Simulation summary

Q: What does r2SCAN+rVV10 give for the band of the skeletal bend at CH2 bonded to C and N (one mode per cell) at the reacting site after the step Hf(NEtMe)4 → Hf(NEtMe)3* + NEtMe* on bare Si(100), with buckled dimers (p(2×2)) (1.2 nm² cell) (remark: the product may have lower forms)?
A: The share of the assigned vibration in the band is 20 %.